Relaxed structures from a DFT study of interstitial C near the interface of nitrided SiO2 on the polar faces of 4H-SiC

They can include metastable forms and reference structures, such as a clean host or a free molecule. Learned potentials proposed many of the starting structures, and made any amorphous part.

A periodic cell (C84H3N13O62Si122), relaxed in r2SCAN:
284
Lattice="11.0972 0 0 -0.4268 11.089 0 -0.4669 -0.38 26.8402" pbc="T T T"
C 7.986 0.696 0.547
C 2.022 2.062 0.714
C 3.275 7.287 0.706
C 0.198 7.948 0.689
C 10.124 2.938 0.803
C 6.327 6.514 0.771
N 5.002 1.378 0.924
C 1.21 5.059 0.869
N 8.37 8.785 0.89
N 5.401 9.565 0.871
N 2.446 10.25 0.947
N 10.541 10.971 0.902
N 7.091 3.609 0.976
N 4.19 4.285 0.978
N 9.245 5.823 1.008
Si 9.726 1.133 1.314
Si 6.679 1.902 1.349
Si 5.019 7.854 1.288
Si 1.987 8.552 1.337
Si 10.041 9.289 1.3
Si 7.1 10.006 1.258
Si 1.573 0.325 1.363
Si 3.755 2.589 1.364
Si 0.759 3.333 1.428
Si 8.772 4.135 1.435
Si 5.838 4.776 1.447
Si 2.939 5.514 1.434
Si 8.043 7.075 1.404
Si 4.136 10.758 1.364
Si -0.163 6.25 1.469
C 9.681 1.133 3.217
C 6.708 1.856 3.243
C 4.989 7.774 3.203
C 1.987 8.499 3.234
C 10.122 9.24 3.213
C 7.126 10.028 3.188
C 1.575 0.379 3.252
C 3.711 2.591 3.26
C 0.743 3.334 3.295
C 8.829 4.088 3.302
C 5.853 4.827 3.31
C 2.879 5.563 3.3
C -0.122 6.288 3.32
C 7.976 7.057 3.28
C 4.14 10.734 3.251
Si 8.835 10.487 3.848
Si 6.275 0.14 3.879
Si 3.285 0.87 3.893
Si 0.298 1.605 3.887
Si 8.405 2.353 3.891
Si 5.425 3.088 3.901
Si 2.451 3.829 3.915
Si 10.545 4.562 3.924
Si 7.555 5.329 3.924
Si 4.58 6.063 3.909
Si 1.588 6.787 3.91
Si 9.687 7.539 3.907
Si 6.696 8.298 3.862
Si 3.707 9.007 3.866
Si 0.718 9.74 3.876
C 6.276 0.139 5.781
C 3.29 0.875 5.787
C 0.3 1.609 5.779
C 8.412 2.353 5.784
C 5.433 3.094 5.79
C 2.448 3.835 5.798
C 10.549 4.571 5.803
C 7.558 5.326 5.804
C 4.58 6.065 5.795
C 1.588 6.792 5.8
C 9.688 7.539 5.793
C 6.695 8.284 5.771
C 3.711 9.005 5.774
C 0.726 9.738 5.774
C 8.836 10.481 5.755
Si 1.582 0.372 6.398
Si 9.691 1.111 6.393
Si 6.708 1.861 6.415
Si 3.728 2.602 6.41
Si 0.737 3.337 6.408
Si 8.834 4.086 6.407
Si 5.853 4.825 6.421
Si 2.876 5.565 6.415
Si -0.128 6.306 6.41
Si 7.979 7.052 6.418
Si 4.995 7.786 6.417
Si 2.008 8.515 6.421
Si 10.117 9.26 6.41
Si 7.129 10 6.405
Si 4.142 10.731 6.411
C 1.587 0.369 8.278
C 9.693 1.107 8.273
C 6.71 1.866 8.305
C 3.736 2.607 8.289
C 0.739 3.341 8.288
C 8.831 4.093 8.28
C 5.851 4.825 8.31
C 2.881 5.566 8.295
C -0.13 6.313 8.288
C 7.984 7.049 8.312
C 4.996 7.781 8.309
C 2.009 8.515 8.32
C 10.122 9.263 8.306
C 7.13 9.998 8.3
C 4.143 10.731 8.308
Si -0.113 -0.103 8.934
Si 7.99 0.632 8.933
Si 5.001 1.371 8.936
Si 2.038 2.083 8.886
Si 10.098 2.841 8.866
Si 7.135 3.596 8.934
Si 4.148 4.331 8.947
Si 1.166 5.1 8.891
Si 9.272 5.81 8.934
Si 6.277 6.551 8.944
Si 8.415 8.776 8.94
Si 5.424 9.5 8.944
Si 3.291 7.284 8.955
Si 0.295 8.026 8.952
Si 2.434 10.24 8.952
C 2.05 2.075 10.747
C 10.094 2.84 10.715
C -0.103 -0.094 10.841
C 7.995 0.638 10.831
C 4.999 1.374 10.831
C 7.145 3.603 10.829
C 1.17 5.114 10.753
C 9.279 5.808 10.838
C 6.282 6.551 10.841
C 8.419 8.784 10.836
C 5.42 9.491 10.845
C 4.153 4.335 10.857
C 3.285 7.277 10.862
C 0.285 8.024 10.863
C 2.431 10.237 10.864
Si 0.738 3.341 11.153
Si 9.716 1.149 11.437
Si 6.707 1.878 11.441
Si 8.874 4.069 11.436
Si 7.997 7.054 11.444
Si 1.597 0.401 11.501
Si 3.71 2.606 11.461
Si 5.873 4.828 11.479
Si 2.85 5.548 11.49
Si -0.114 6.284 11.497
Si 4.993 7.759 11.492
Si 1.992 8.504 11.487
Si 10.122 9.284 11.481
Si 7.125 10.005 11.459
Si 4.149 10.736 11.461
C 0.744 3.336 12.878
C 9.735 1.177 13.335
C 6.694 1.89 13.31
C 8.915 4.056 13.35
C 8.006 7.065 13.312
C 7.118 10.016 13.349
C 3.695 2.617 13.369
C 5.916 4.839 13.396
C 2.832 5.513 13.428
C 4.976 7.733 13.413
C 1.977 8.5 13.371
C 10.115 9.315 13.395
C 4.15 10.726 13.35
C 1.601 0.425 13.49
C -0.115 6.264 13.462
Si 0.368 1.845 13.901
Si 8.417 2.368 13.921
Si 2.222 3.743 13.892
Si -0.362 4.389 13.906
Si 7.68 5.333 13.928
Si 3.696 9.001 13.921
Si 6.267 0.17 13.957
Si 3.343 0.895 14.009
Si 5.429 3.132 13.983
Si 4.56 5.973 14.048
Si 9.681 7.588 13.981
Si 6.705 8.27 13.979
Si 8.812 10.563 13.95
Si 1.588 6.754 14.091
Si 0.72 9.757 14.066
C 0.746 3.3 15.199
O 8.015 5.435 15.537
H 6.713 8.261 15.46
O 3.507 8.992 15.544
O 3.65 0.97 15.636
O 8.403 2.211 15.561
O 8.568 10.751 15.587
N 6.32 0.425 15.707
N 5.373 3.106 15.74
O 4.551 5.694 15.687
N 9.511 7.768 15.706
N 0.732 9.456 15.811
N 1.688 6.849 15.873
Si 7.947 0.777 16.202
Si 5.065 1.474 16.302
H 0.732 3.272 16.288
Si 2.151 8.51 16.29
Si 9.051 6.278 16.449
Si 5.012 4.5 16.706
O 10.457 5.452 16.701
Si -0.612 8.795 16.711
Si 0.684 6.298 17.183
O 6.156 5.143 17.652
O 0.079 7.719 17.734
O 7.988 0.92 17.779
O 3.925 3.969 17.824
O 8.329 6.573 17.835
O 2.595 8.6 17.815
O 9.768 9.708 17.838
O 4.912 1.548 17.919
Si 6.905 6.263 18.526
O 1.239 5.736 18.627
O 6.077 7.649 18.625
O 0.421 0.603 18.764
Si 4.022 2.641 18.761
O 2.529 2.088 18.992
Si 10.107 10.474 19.223
Si 7.733 0.397 19.276
O 6.22 10.289 19.269
Si 2.629 8.992 19.363
O 2.28 10.559 19.501
Si 1.794 0.806 19.599
Si 5.701 8.808 19.69
O 9.15 -0.108 19.827
O 4.118 8.821 19.915
O 7.263 5.66 19.977
Si 0.81 6.568 20.006
O 9.366 7.744 20.059
O 1.662 7.946 20.136
O 7.378 1.685 20.175
O 4.665 2.86 20.221
C 9.974 6.688 20.159
O -0.236 9.865 20.557
Si 8.642 5.415 20.8
O 8.906 3.805 20.866
O 6.329 8.393 21.112
O 1.416 0.971 21.184
Si 7.905 2.633 21.384
O 1.112 5.743 21.381
Si 5.117 2.617 21.751
Si 0.277 10.738 21.836
O 6.557 3.334 21.968
O 5.382 1.058 22.136
O 7.674 10.351 22.177
O 8.457 5.966 22.299
O 8.652 1.773 22.532
Si 6.644 9.155 22.483
O 3.968 3.136 22.748
O 10.578 0.032 22.797
O 1.347 9.967 22.778
Si 9.018 0.274 23.027
Si 1.237 5.801 22.99
O 5.325 9.787 23.172
Si 5.301 0.207 23.51
O 1.777 4.369 23.482
Si 7.656 6.542 23.55
O 2.302 6.919 23.462
O 7.303 8.103 23.475
O 6.308 5.664 23.701
O -0.154 6.138 23.733
O 3.769 0.208 23.955
Si 3.127 3.67 24.009
Si 2.057 10.369 24.18
O 8.671 -0.027 24.599
O 6.189 0.823 24.736
O 4.545 7.324 24.724
O 4.097 4.698 24.792
Si 2.946 7.519 24.808
Si 5.217 5.852 24.86
O 8.577 6.485 24.858
O 2.601 2.542 25.039
O 2.527 9.049 24.957
O 1.502 0.13 25.13
Si 10.088 6.041 25.107
O -0.076 2.137 25.209
O 8.267 2.348 25.347
Si 7.625 0.835 25.508
O 9.985 4.455 25.464
Si 1.405 1.649 25.68
Si 9.724 2.9 25.824
O 2.486 6.694 26.136
O -0.317 7.144 26.118
O 6.075 5.837 26.221
H 0.789 4.687 26.619

A periodic cell (C84H3N13O62Si122, charge -1, net moment 1 μB), relaxed in r2SCAN:
284
Lattice="11.0972 0 0 -0.4268 11.089 0 -0.4669 -0.38 26.8402" pbc="T T T"
C 7.987 0.691 0.548
C 2.021 2.056 0.719
C 3.273 7.278 0.708
C 0.196 7.939 0.682
C 10.124 2.933 0.804
C 6.327 6.507 0.775
N 5.002 1.372 0.925
C 1.212 5.05 0.87
N 8.368 8.78 0.892
N 5.4 9.559 0.871
N 10.541 10.963 0.904
N 7.088 3.601 0.979
N 4.19 4.278 0.983
N 9.244 5.814 1.011
N 2.446 10.243 0.95
Si 9.725 1.13 1.312
Si 5.018 7.846 1.284
Si 1.986 8.543 1.336
Si 10.041 9.281 1.297
Si 7.098 10.003 1.257
Si 1.573 0.319 1.365
Si 6.681 1.892 1.352
Si 3.754 2.581 1.365
Si 0.758 3.326 1.429
Si 8.772 4.125 1.437
Si 5.838 4.769 1.45
Si 2.938 5.508 1.436
Si 8.043 7.068 1.405
Si 4.137 10.752 1.366
Si -0.163 6.241 1.466
C 9.681 1.126 3.218
C 6.708 1.849 3.246
C 4.988 7.767 3.203
C 1.987 8.491 3.234
C 10.123 9.231 3.212
C 7.127 10.022 3.188
C 1.576 0.372 3.254
C 3.711 2.583 3.262
C 0.744 3.327 3.297
C 8.829 4.08 3.304
C 5.853 4.819 3.313
C 2.879 5.556 3.302
C -0.123 6.281 3.319
C 7.975 7.049 3.28
C 4.141 10.727 3.254
Si 8.837 10.479 3.846
Si 6.276 0.133 3.876
Si 3.286 0.862 3.891
Si 0.299 1.596 3.886
Si 8.406 2.346 3.888
Si 5.426 3.081 3.901
Si 2.453 3.821 3.915
Si 10.545 4.556 3.921
Si 7.556 5.321 3.923
Si 4.582 6.055 3.908
Si 1.588 6.78 3.906
Si 9.687 7.531 3.904
Si 6.698 8.291 3.86
Si 3.707 9.001 3.864
Si 0.719 9.733 3.874
C 6.281 0.131 5.781
C 3.294 0.867 5.788
C 0.304 1.601 5.779
C 8.417 2.344 5.784
C 5.436 3.086 5.791
C 2.452 3.827 5.799
C 10.553 4.563 5.803
C 7.562 5.318 5.805
C 4.584 6.057 5.796
C 1.591 6.785 5.799
C 9.692 7.53 5.793
C 6.699 8.276 5.771
C 3.714 8.997 5.774
C 0.73 9.73 5.774
C 8.841 10.473 5.755
Si 1.585 0.364 6.396
Si 9.694 1.103 6.392
Si 6.712 1.852 6.413
Si 3.732 2.593 6.41
Si 0.74 3.329 6.406
Si 8.838 4.078 6.405
Si 5.856 4.817 6.42
Si 2.88 5.557 6.414
Si -0.124 6.298 6.408
Si 7.983 7.044 6.416
Si 4.999 7.778 6.415
Si 2.011 8.507 6.419
Si 10.121 9.252 6.409
Si 7.133 9.992 6.403
Si 4.146 10.723 6.409
C 1.59 0.36 8.278
C 9.696 1.099 8.273
C 6.713 1.857 8.305
C 3.739 2.599 8.29
C 0.743 3.333 8.289
C 8.835 4.084 8.28
C 5.855 4.816 8.31
C 2.884 5.558 8.294
C -0.127 6.304 8.287
C 7.988 7.04 8.311
C 4.999 7.773 8.31
C 2.012 8.507 8.32
C 10.125 9.255 8.305
C 7.134 9.989 8.3
C 4.147 10.722 8.308
Si -0.11 -0.111 8.933
Si 7.993 0.624 8.933
Si 5.005 1.362 8.936
Si 2.041 2.075 8.886
Si 10.101 2.833 8.865
Si 7.138 3.588 8.934
Si 4.151 4.323 8.947
Si 1.17 5.091 8.891
Si 9.275 5.801 8.933
Si 6.28 6.542 8.944
Si 8.418 8.767 8.939
Si 5.427 9.491 8.944
Si 3.295 7.275 8.955
Si 0.298 8.017 8.951
Si 2.437 10.232 8.951
C 2.053 2.066 10.747
C 10.097 2.831 10.714
C -0.1 -0.102 10.839
C 7.998 0.629 10.831
C 5.003 1.365 10.831
C 7.148 3.593 10.829
C 1.173 5.104 10.752
C 9.282 5.798 10.836
C 6.285 6.542 10.84
C 8.422 8.775 10.835
C 5.423 9.482 10.845
C 4.156 4.326 10.857
C 3.289 7.268 10.861
C 0.288 8.015 10.86
C 2.434 10.228 10.863
Si 0.742 3.332 11.154
Si 9.72 1.14 11.437
Si 6.71 1.869 11.443
Si 8.878 4.059 11.436
Si 8 7.044 11.443
Si 1.601 0.393 11.501
Si 3.713 2.597 11.462
Si 5.877 4.818 11.481
Si 2.853 5.539 11.492
Si -0.109 6.275 11.497
Si 4.996 7.749 11.493
Si 1.995 8.494 11.486
Si 10.126 9.275 11.48
Si 7.128 9.996 11.459
Si 4.152 10.726 11.462
C 0.747 3.327 12.878
C 9.739 1.167 13.334
C 6.697 1.881 13.312
C 8.919 4.043 13.347
C 8.011 7.055 13.308
C 7.121 10.005 13.347
C 4.154 10.716 13.35
C 3.7 2.608 13.37
C 5.92 4.829 13.396
C 2.836 5.503 13.427
C 4.98 7.722 13.414
C 1.981 8.49 13.366
C 10.12 9.307 13.389
C 1.605 0.416 13.486
C -0.111 6.253 13.457
Si 0.372 1.835 13.901
Si 8.421 2.356 13.925
Si 2.226 3.735 13.894
Si -0.359 4.381 13.908
Si 7.686 5.323 13.927
Si 3.697 8.989 13.922
Si 8.816 10.551 13.949
Si 6.271 0.159 13.96
Si 3.347 0.885 14.008
Si 5.434 3.123 13.99
Si 9.687 7.579 13.978
Si 6.71 8.258 13.979
Si 4.563 5.961 14.053
Si 1.591 6.744 14.097
Si 0.727 9.747 14.066
C 0.749 3.291 15.2
O 8.027 5.42 15.529
H 6.719 8.249 15.459
O 3.504 8.979 15.541
O 3.653 0.962 15.633
O 8.407 2.196 15.563
O 8.568 10.741 15.581
N 6.322 0.414 15.707
N 5.379 3.097 15.745
O 4.551 5.676 15.688
N 9.518 7.763 15.693
N 0.739 9.45 15.804
N 1.689 6.835 15.87
Si 7.95 0.761 16.209
Si 5.067 1.464 16.305
H 0.734 3.266 16.288
Si 2.152 8.493 16.3
Si 9.047 6.28 16.449
Si 5.015 4.491 16.722
O 10.453 5.456 16.705
Si -0.609 8.79 16.704
Si 0.686 6.291 17.202
O 6.145 5.144 17.668
O 0.106 7.731 17.716
O 7.988 0.893 17.785
O 3.918 3.944 17.822
O 8.28 6.618 17.787
O 2.625 8.579 17.815
O 9.758 9.702 17.815
O 4.906 1.53 17.918
Si 6.905 6.271 18.543
O 1.264 5.737 18.625
O 6.044 7.641 18.647
O 0.387 0.552 18.789
Si 4.001 2.614 18.76
O 2.507 2.05 18.968
Si 10.086 10.395 19.245
Si 7.728 0.377 19.288
O 6.19 10.291 19.282
Si 2.615 8.96 19.372
O 2.263 10.531 19.483
Si 1.772 0.772 19.592
Si 5.683 8.804 19.71
O 9.128 -0.172 19.834
O 4.1 8.817 19.946
O 7.291 5.654 19.971
Si 0.756 6.55 20.02
O 9.327 7.765 19.974
C 9.99 6.682 20.149
O 1.642 7.926 20.131
O 7.403 1.683 20.172
O 4.635 2.825 20.224
O -0.238 9.838 20.588
Si 8.707 5.464 20.779
O 8.922 3.825 20.868
O 6.316 8.397 21.13
O 1.426 0.951 21.184
Si 7.92 2.66 21.37
O 1.174 5.697 21.364
Si 5.115 2.606 21.751
Si 0.274 10.728 21.846
O 6.55 3.33 21.949
O 5.377 1.049 22.146
O 7.67 10.355 22.194
O 8.428 5.942 22.3
O 8.646 1.784 22.53
Si 6.648 9.152 22.498
O 10.579 0.049 22.803
O 3.973 3.132 22.756
O 1.342 9.963 22.796
Si 9.016 0.288 23.026
Si 1.241 5.784 22.968
O 5.332 9.784 23.196
Si 5.302 0.203 23.523
O 1.773 4.359 23.501
Si 7.651 6.531 23.542
O 2.302 6.904 23.464
O 7.298 8.096 23.491
O 6.295 5.661 23.71
O -0.149 6.127 23.719
O 3.772 0.196 23.976
Si 3.126 3.664 24.015
Si 2.056 10.359 24.194
O 8.676 -0.014 24.602
O 6.188 0.83 24.745
O 4.536 7.317 24.747
O 4.093 4.69 24.807
Si 2.935 7.504 24.811
Si 5.212 5.846 24.868
O 8.575 6.471 24.855
O 2.605 2.53 25.044
O 2.517 9.035 24.968
O 1.502 0.121 25.145
Si 10.09 6.037 25.09
O -0.076 2.129 25.212
O 8.265 2.355 25.355
Si 7.627 0.84 25.511
O 9.996 4.452 25.467
Si 1.405 1.644 25.684
Si 9.727 2.9 25.825
O 2.472 6.681 26.141
O -0.319 7.138 26.111
O 6.075 5.824 26.228
H 0.792 4.679 26.62

A periodic cell (C84H3N13O62Si122, net moment 2 μB), relaxed in r2SCAN:
284
Lattice="11.0972 0 0 -0.4268 11.089 0 -0.4669 -0.38 26.8402" pbc="T T T"
C 7.983 0.684 0.542
C 2.02 2.049 0.719
C 3.277 7.275 0.723
C 0.199 7.935 0.666
C 10.122 2.934 0.795
C 6.33 6.504 0.777
N 5.003 1.372 0.923
C 1.212 5.05 0.867
N 8.37 8.777 0.887
N 5.4 9.558 0.872
N 2.446 10.244 0.949
N 10.542 10.964 0.9
N 7.091 3.603 0.974
N 4.19 4.28 0.982
N 9.245 5.816 1.002
Si 9.726 1.127 1.309
Si 6.68 1.895 1.346
Si 5.021 7.846 1.293
Si 1.987 8.545 1.335
Si 10.042 9.28 1.29
Si 7.1 9.998 1.259
Si 1.573 0.317 1.369
Si 3.754 2.582 1.365
Si 0.758 3.326 1.426
Si 8.772 4.13 1.432
Si 2.939 5.505 1.442
Si 8.045 7.068 1.405
Si 4.136 10.753 1.365
Si 5.838 4.768 1.452
Si -0.163 6.242 1.459
C 9.682 1.132 3.214
C 6.71 1.853 3.241
C 4.991 7.771 3.207
C 1.988 8.496 3.233
C 10.125 9.236 3.207
C 7.128 10.025 3.188
C 1.576 0.376 3.256
C 3.711 2.588 3.262
C 0.744 3.332 3.293
C 8.83 4.087 3.3
C 5.854 4.823 3.313
C 2.88 5.559 3.305
C -0.121 6.287 3.312
C 7.978 7.054 3.28
C 4.141 10.732 3.253
Si 8.838 10.485 3.845
Si 6.277 0.139 3.88
Si 3.287 0.868 3.895
Si 0.299 1.604 3.887
Si 8.407 2.352 3.89
Si 5.426 3.085 3.903
Si 2.452 3.826 3.917
Si 10.547 4.562 3.922
Si 7.557 5.327 3.925
Si 4.582 6.061 3.912
Si 1.589 6.786 3.91
Si 9.689 7.537 3.905
Si 6.699 8.296 3.864
Si 3.708 9.005 3.867
Si 0.719 9.737 3.877
C 6.28 0.142 5.782
C 3.293 0.878 5.789
C 0.302 1.613 5.779
C 8.415 2.357 5.784
C 5.435 3.097 5.791
C 2.45 3.838 5.8
C 10.552 4.576 5.801
C 7.561 5.33 5.806
C 4.583 6.068 5.798
C 1.589 6.796 5.801
C 9.691 7.542 5.793
C 6.698 8.287 5.773
C 3.713 9.008 5.775
C 0.729 9.741 5.775
C 8.84 10.485 5.753
Si 1.584 0.376 6.398
Si 9.693 1.116 6.393
Si 6.711 1.865 6.416
Si 3.731 2.606 6.412
Si 0.738 3.342 6.408
Si 8.837 4.091 6.408
Si 5.856 4.83 6.423
Si 2.878 5.569 6.418
Si -0.125 6.311 6.412
Si 7.983 7.056 6.42
Si 4.998 7.79 6.42
Si 2.01 8.519 6.423
Si 10.12 9.264 6.412
Si 7.133 10.004 6.406
Si 4.145 10.735 6.412
C 1.59 0.378 8.279
C 9.696 1.116 8.274
C 6.715 1.875 8.306
C 3.739 2.618 8.29
C 0.742 3.352 8.289
C 8.835 4.103 8.282
C 5.855 4.835 8.313
C 2.884 5.576 8.297
C -0.126 6.323 8.29
C 7.989 7.058 8.315
C 5 7.79 8.313
C 2.012 8.524 8.322
C 10.125 9.272 8.308
C 7.135 10.006 8.301
C 4.147 10.74 8.309
Si -0.11 -0.093 8.935
Si 7.994 0.642 8.934
Si 5.005 1.381 8.936
Si 2.04 2.095 8.885
Si 10.102 2.852 8.867
Si 7.139 3.607 8.937
Si 1.17 5.112 8.894
Si 9.277 5.821 8.938
Si 6.282 6.561 8.949
Si 8.419 8.785 8.945
Si 5.429 9.51 8.947
Si 4.153 4.343 8.951
Si 3.296 7.294 8.958
Si 0.298 8.036 8.956
Si 2.438 10.251 8.952
C 2.052 2.092 10.745
C 10.098 2.855 10.716
C -0.1 -0.08 10.842
C 7.999 0.651 10.832
C 5.003 1.39 10.828
C 7.15 3.617 10.831
C 1.174 5.131 10.757
C 9.285 5.825 10.844
C 6.289 6.566 10.848
C 8.423 8.798 10.842
C 5.426 9.506 10.848
C 4.16 4.352 10.863
C 3.29 7.294 10.866
C 0.289 8.04 10.868
C 2.436 10.254 10.863
Si 0.742 3.358 11.155
Si 9.721 1.164 11.438
Si 6.711 1.892 11.44
Si 8.879 4.086 11.437
Si 1.6 0.42 11.497
Si 3.712 2.622 11.459
Si 5.883 4.844 11.489
Si 2.854 5.566 11.496
Si -0.107 6.303 11.507
Si 8.004 7.069 11.457
Si 4.998 7.775 11.496
Si 1.997 8.523 11.49
Si 10.124 9.3 11.489
Si 7.13 10.021 11.465
Si 4.154 10.753 11.459
C 0.748 3.359 12.88
C 9.739 1.197 13.336
C 6.698 1.907 13.308
C 8.924 4.076 13.346
C 8.016 7.085 13.33
C 4.157 10.75 13.345
C 3.696 2.636 13.364
C 5.931 4.858 13.412
C 2.837 5.537 13.434
C 4.981 7.753 13.418
C 1.983 8.528 13.372
C 10.117 9.336 13.404
C 7.122 10.035 13.357
C 1.604 0.451 13.478
C -0.104 6.289 13.48
Si 0.372 1.868 13.901
Si 8.421 2.392 13.912
Si 2.226 3.766 13.894
Si -0.356 4.412 13.91
Si 3.702 9.027 13.92
Si 6.272 0.19 13.963
Si 3.344 0.913 14.001
Si 5.43 3.145 13.975
Si 7.707 5.354 13.954
Si 4.565 5.994 14.049
Si 9.691 7.609 14.004
Si 6.71 8.289 13.988
Si 8.815 10.587 13.96
Si 1.603 6.79 14.111
Si 0.725 9.79 14.06
C 0.746 3.323 15.203
H 6.717 8.279 15.47
O 3.519 9.049 15.54
O 3.638 0.973 15.631
O 8.398 2.251 15.551
O 8.117 5.45 15.552
O 8.567 10.793 15.597
N 6.321 0.449 15.718
N 5.347 3.104 15.725
O 4.544 5.711 15.686
N 9.538 7.797 15.734
N 0.738 9.529 15.806
N 1.725 6.922 15.888
Si 7.946 0.825 16.206
Si 5.046 1.482 16.302
H 0.73 3.299 16.292
Si 2.163 8.593 16.304
Si 9.104 6.312 16.508
Si 5.005 4.498 16.677
Si -0.594 8.853 16.711
O 10.525 5.528 16.811
Si 0.759 6.393 17.241
O 6.223 5.081 17.555
O 0.167 7.837 17.733
O 8.002 1.028 17.782
O 3.94 4.012 17.829
O 2.631 8.759 17.822
O 4.873 1.569 17.919
O 8.313 6.618 17.865
O 9.732 9.728 17.85
Si 6.883 6.202 18.482
O 1.445 5.899 18.645
O 6.008 7.557 18.58
O 0.524 0.582 18.686
Si 4.016 2.685 18.766
O 2.508 2.187 19.029
O 6.496 10.157 19.118
Si 7.808 0.404 19.248
Si 10.161 10.526 19.188
Si 2.767 9.136 19.366
Si 1.82 0.87 19.609
Si 5.817 8.78 19.613
O 2.377 10.682 19.571
O 9.271 0.081 19.821
O 7.108 5.556 19.947
O 4.274 9.041 19.858
O 9.72 5.792 20.005
Si 1.095 6.685 20.077
O 7.249 1.533 20.246
O 4.665 2.885 20.226
C 10.401 6.92 20.172
O 1.937 8.052 20.225
O -0.23 9.835 20.512
Si 8.431 5.225 20.805
O 8.738 3.648 20.896
O 6.423 8.328 21.039
O 1.342 0.984 21.17
O 1.399 5.729 21.37
Si 7.789 2.474 21.453
Si 5.028 2.575 21.766
Si 0.276 10.706 21.811
O 5.245 1.003 22.116
O 6.483 3.222 22.066
O 8.378 5.937 22.231
O 7.732 10.244 22.158
Si 6.65 9.089 22.435
O 8.594 1.657 22.582
O 3.877 3.119 22.737
O 10.588 -0.037 22.8
O 1.376 9.972 22.751
Si 9.029 0.172 23.049
Si 1.286 5.784 22.98
O 5.32 9.747 23.072
Si 5.286 0.147 23.487
Si 7.629 6.49 23.531
O 2.339 6.89 23.493
O 7.238 8.039 23.469
O 1.733 4.351 23.56
O 6.293 5.604 23.716
O -0.141 6.132 23.667
O 3.791 0.13 24.035
Si 3.096 3.649 24.037
Si 2.042 10.332 24.191
O 8.684 -0.115 24.621
O 6.224 0.762 24.676
O 4.09 4.668 24.802
O 8.599 6.452 24.799
O 4.555 7.307 24.762
Si 2.952 7.494 24.84
Si 5.21 5.822 24.877
O 2.472 9.005 24.98
O 1.481 0.101 25.125
O 2.61 2.499 25.058
Si 10.114 6.023 25.057
O -0.074 2.114 25.207
O 8.283 2.299 25.33
O 9.997 4.438 25.434
Si 7.637 0.789 25.494
Si 1.4 1.618 25.686
Si 9.727 2.885 25.812
O -0.314 7.126 26.089
O 6.082 5.808 26.23
O 2.495 6.658 26.157
H 0.797 4.679 26.617
